DFT results

Sr2Y2O5 (P4/mmm) was studied in HSE06+BSE, where its reflectance at 589 nm equals 12.02 % and its refractive index at 589 nm equals 2.062.
rhombohedral ordered SnS0.5Te0.5 (R-3m) was studied in SCAN+rVV10, where its reflectance at 589 nm equals 68.39 %, its refractive index at 589 nm equals 4.363, its extinction coefficient at 589 nm equals 5.142, its refractive index at 193 nm equals 0.864 and its extinction coefficient at 193 nm equals 1.634.
Within DFT-PBEsol, tetragonal GaAl4N2P3 (I-4m2) is found to have a reflectance at 589 nm of 28.12 %, a refractive index at 589 nm of 3.227, an extinction coefficient at 589 nm of 0.301, a refractive index at 193 nm of 2.169 and an extinction coefficient at 193 nm of 2.549.
hexagonal Mg4IrPtAl2 (P-6m2) (at 4 GPa) was studied in DFT-PBEsol, where its reflectance at 589 nm equals 52.51 %, its refractive index at 589 nm equals 3.177, its extinction coefficient at 589 nm equals 3.052, its refractive index at 193 nm equals 1.293 and its extinction coefficient at 193 nm equals 1.812.